First-principles data

Task: estimate the r2SCAN meta-GGA result for BeV in P4/mmm.
Answer: formation energy per atom 0.0 eV per atom

Task: estimate the r2SCAN+rVV10 result for NiCr2Se2S2 in C2/m.
Answer: formation energy per atom -0.8 eV per atom

Task: estimate the DFT (PBEsol) result for YCBr in C2/m.
Answer: formation energy per atom -1.1 eV per atom

Q: What does r2SCAN meta-GGA give for HfSeS in P2_1/m?
A: The formation energy per atom is -1.7 eV per atom.

Q: What does r2SCAN meta-GGA give for Sn2PbGeS4 in Pmc2_1?
A: The formation energy per atom is -0.5 eV per atom.

Task: estimate the HSE06 hybrid DFT result for SnCa3O in P6_3/mmc.
Answer: formation energy per atom -1.7 eV per atom

Task: estimate the r2SCAN+rVV10 result for RbI2F in P4/mmm.
Answer: formation energy per atom -1.4 eV per atom

Q: What does r2SCAN meta-GGA give for VO2F in P2_1?
A: The formation energy per atom is -2.6 eV per atom.

Task: estimate the DFT (PBEsol) result for BiLaO2Cl2 in P4mm.
Answer: formation energy per atom -2.3 eV per atom

Q: What does r2SCAN meta-GGA give for HfNa2H6 in P-62m?
A: The formation energy per atom is -0.4 eV per atom.

Task: estimate the r2SCAN+rVV10 result for CdCs2Te2 in Ibam.
Answer: formation energy per atom -1.1 eV per atom

Q: What does r2SCAN meta-GGA give for BeLi2Si in F-43m?
A: The formation energy per atom is -0.2 eV per atom.